Calculated properties

| Crystal | Case | Theory | Remark | Result |
|---|---|---|---|---|
| gas-phase dissociative ionization e⁻ + ZnH(OMe) → Zn(OMe) + H⁺ + 2 e⁻ | - | ωB97M-V//ωB97X-D3(BJ) | not checked against measurements | minimum energy thermochemically required for the reaction at 0 K 16.93 eV |
| bare NiAl(110) | S atom (bonded to H and C, and to Ni of the surface) of intact adsorbed MeSH, coverage 1.08 per nm² | r²SCAN ΔSCF on r²SCAN+rVV10 geometries | its lab check passed, but had no case like this | S 2p3/2 core-level binding energy relative to E_F (calibrated against one experimental peak) 163.79 eV |